Computed values

Task: estimate the DFT-LDA result for orthorhombic ScB₃Sb₄ (#44) (at p = 3 GPa).
Answer: electronic DOS in a window of about ±0.2 eV centered on the Fermi energy 0.534 states/eV per atom